First-principles data

Task: estimate the r²SCAN result for the perfect 60° dislocation in cubic gallium antimonide GaSb (space group F-43m, no. 216) (Burgers vector 1/2⟨110⟩, line along ⟨110⟩, glide plane (111), core structure: glide set, with a 5/7 ring and a single period, dipole array with cores 21 Å apart) (remark: not checked against measurements).
Answer: smallest Ga-Sb bond distance at the Ga core 2.58 Å, max. Ga-Sb bond length, Ga core 2.84 Å and Ga–Ga bond distance in the Ga core 2.43 Å